## tetragonal BaCu2Sb2(100) slab in P4/nmm, 9.3 Å thick film
r2SCAN results
surface energy: 0.64 J/m2

## monoclinic ZrTi4Ir(010) slab in C2/m, 9.0 Å thick film
HSE06 results
remark: doubtful: it includes the strain energy of another functional's geometry
surface energy: 1.98 J/m2